Computed values

r2SCAN ΔSCF on r2SCAN+rVV10 geometries gives an N atom (bonded to N) of intact adsorbed N2O on surface-hydroxylated m-HfO2(-111) (2.3 OH_t and 2.3 OH_br per nm²) (coverage 0.76 per nm²) (remark: not checked against measurements; less sure, as electrons probably drifted into a level that the hole pulls down) a BE(N 1s) − BE(N 1s, N bonded to N in N2O gas) of -1.32 eV and a core-hole relaxation part of ΔEB(N 1s) w.r.t. N bound to a neighbouring N in gas-phase N2O of -2.00 eV. r2SCAN+rVV10 predicts that an individual ruthenium atom adsorbed on the (0001) surface of cobalt under an equibiaxial compressive strain of 3% (remark: this method missed its lab check on metal adatoms) has an adatom adsorption energy E_ads (gas-phase atom as zero, negative if bound) of -4.854 eV. ωB97M-V//PBE0-D3(BJ) predicts that the gas-phase reaction CHCCHCCCHCHO → CHCCHCCCHCO + H (remark: not checked against measurements) has an enthalpy of reaction at 298 K of 299.4 kJ/mol. r2SCAN-D4//ωB97X-D3(BJ) gives the gas-phase DEA reaction CHF2CF2 + e⁻ → C2F4⁻ + H (parent molecule: 1,1,2,2-tetrafluoroethyl radical) (remark: not checked against measurements) a reaction threshold energy from thermochemistry at 0 K of 2.12 eV. r2SCAN+rVV10 gives MoOF4 adsorbed on a full inhibitor layer of (dimethylamino)trimethylsilane (bound by SiMe3(NMe2) → SiC5H14N* + ½ H2; 2.0 per nm²) on clean (110) facet of Mo (1.54 nm² cell) (remark: not checked against measurements; the inhibitors move aside, over an unknown barrier) a molecular adsorption energy (negative if bound) of -3.78 eV. LAK on r2SCAN geometries gives an O atom (bonded to 3 In and 1 Zn; 3.43 Å from the defect) at an O vacancy (charge 0; the missing O was bonded to 3 In and 1 Zn; nearest metals Zn at 1.5 Å, In at 2.0 Å, In at 2.4 Å, In at 2.7 Å and In at 3.4 Å) in In-Ga-Zn oxide (amorphous, 3:1:2 metal atomic ratio) (remark: such values missed their lab check; a learned potential made the glass; includes a lasting rearrangement of the glass) a ¹⁷O NMR quadrupolar coupling parameter C_Q of -1.46 MHz. r2SCAN meta-GGA gives an In atom (bonded to 6 O; 3.69 Å from the defect) at an O vacancy holding one H (charge -1; as H on metal; the missing O was bonded to 1 In, 1 Ga and 2 Zn; nearest metals Ga at 1.7 Å, Zn at 1.9 Å, In at 2.4 Å, Zn at 2.5 Å and Ga at 3.5 Å) in amorphous InGaZnO4 (cooled at 3 K/ps) (remark: such values missed their lab check, which had only other elements; a learned potential made the glass; it may ionize in a larger cell; metals trap two of the electrons, and in HSE06 such forms are almost never as stable as charge +1) a ¹¹⁵In quadrupole coupling C_Q (eQV_zz/h) of -150 MHz and a η (EFG) of 0.44. ωB97M-V/SMD//B3LYP-D4 gives the aqueous cleavage of the Ti-N bond of Ti(OH)3-NHTi(OH)3 (a cluster model of the oxidised surface of a nitride of Ti) by water (3 further explicit waters, in pure water, hydrolysis) (remark: this method missed its lab check; the metal has fewer neighbors than in many solids, so may react far more easily than its film; the metal may hold too few waters; ωB97M-V's barriers on metals are below measured ones; forms with a further bridge, which can be much lower, were left out) an effective activation Gibbs energy at 25 °C (maximum rise above the lowest preceding minimum, reactants included) of 18.6 kJ/mol and a base-10 logarithm of the per-bond Eyring rate (s⁻¹) in neat water at 25 °C of 9.5.